Computed values

| crystal | system | method | remark | result |
|---|---|---|---|---|
| amorphous In-Ga-Zn oxide (In:Ga:Zn = 3:2:1) | O atom (bonded to 2 In and 1 Zn; 3.25 Å from the defect) at interstitial H (charge -1; as a hydroxyl; nearest metals Ga at 2.4 Å, In at 2.8 Å, Zn at 2.9 Å, Zn at 3.0 Å and Ga at 3.6 Å) | r2SCAN meta-GGA | such values missed their lab check; a learned potential made the glass; it may ionize in a larger cell; metals trap two of the electrons, and in HSE06 such forms are almost never as stable as charge +1; includes a lasting rearrangement of the glass | nuclear quadrupole coupling constant C_Q of ¹⁷O 5.82 MHz; asymmetry η$_Q$ of the quadrupole coupling tensor 0.14 |
| Si-H bond of SiF$_3$-H broken by aqueous HF$_2$⁻ in the presence of NH$_4$⁺ | explicit solvation by 3 extra waters, 1 molar etchant in preassociated form, associative channel | DLPNO-CCSD(T)/CBS//B3LYP-D4 plus ωB97M-V/SMD solvation | this method missed its lab check | ΔG for forming the fourth intermediate, an adduct, from the isolated reactants at 25 °C 0.4 kJ mol⁻¹; Gibbs energy of the fifth transition state relative to the separated reactants (Si-H breaks and H transfer, 25 °C) 11.7 kJ/mol; G(product complex) − G(separated reactants) at 25 °C -124.4 kJ mol⁻¹ |